formula	symmetry	system	functional	remark	result
strontium yttrium oxide (SrY2O4)	Fd-3m	Lu incorporated on the Y sublattice (Lu_Y), sublattice concentration 1/8	vdW-DF	doubtful: it includes the strain energy of another functional's geometry	substitution energy E_sub 0.22 eV
PbLaO2Cl	P2_1/m	(001)-oriented surface, 15.8 Å thick	HSE12	-	electron affinity (EA) 1.60 eV
MgB2S4	I4/m	-	PBEsol+D3	-	reciprocal of the direction-averaged inverse hole effective mass 0.622 m_0
titanium disulfide (TiS2)	I4_1/amd	Al incorporated on the Ti sublattice (Al_Ti), sublattice concentration 1/8	HSE	-	computed gap between the highest occupied and lowest unoccupied levels 0.000 eV